Simulation summary

Calculations on orthorhombic LiAlAs2 (Pca2_1) with r2SCANh (remark: without LO-TO splitting) yield a highest-frequency Γ mode without LO–TO splitting of 408 cm⁻¹.
With r2SCAN+rVV10, we obtain for monoclinic TlGeTe2 (P2_1/c) a volume of 35.4 Å3/atom.
With r2SCAN+D4, we obtain for TiSe2 (R-3m) (wavelength: 700, thickness: 10) a reflectivity at 700 nm of 53 %, a −ε′/ε″ (700 nm) of 0.33, a lightness L* of 62, an a* value of 19, a CIELAB b* of 8 and a C* value in CIELAB colour space of 21.
Calculations on orthorhombic ScOF (Pmn2_1) with HSE06 hybrid DFT yield a computed E_gap of 6.28 eV.